crystal; symmetry; system; method; ionization potential [eV]
rhombohedral calcium zirconate; R3c; (11-20)-oriented surface, 11.3-Å-thick slab; MS1; 5.96
orthorhombic Ag2PdO2; Immm; (010)-oriented surface, 4.5-Å-thick slab; HSE06 hybrid DFT; 5.56